First-principles data

We ran r²SCAN on TiSc2N3 (C2/m) and found that its V/N is 10.6 Å³ per atom.